First-principles data

SiGeS4 (space group #7), 2 + 2 superlattice; GGA-PBEsol; static dielectric constant ε0 8.5
CsKBa2Sb2 (space group #164), 1 + 1 superlattice; GGA-PBEsol (remark: doubtful); static dielectric constant ε0 21.3
LiLuPdGe (space group #216); GGA-PBEsol (remark: doubtful); static dielectric constant ε0 27.1
Li2Lu2Pd2SiGe (space group R3m), 1 + 1 superlattice; GGA-PBEsol (remark: doubtful); static dielectric constant ε0 25.9
SnGeO4 (space group #119), 1 + 1 superlattice; GGA-PBEsol; static dielectric constant ε0 13.9
MgAsP (space group I212121), 1 + 1 superlattice; GGA-PBEsol (remark: doubtful); static dielectric constant ε0 14.3
RbZnP (space group P63/mmc); GGA-PBEsol (remark: doubtful); static dielectric constant ε0 12.4
Al2SbAs (space group #113), 2 + 2 superlattice; GGA-PBEsol (remark: doubtful); static dielectric constant ε0 12.3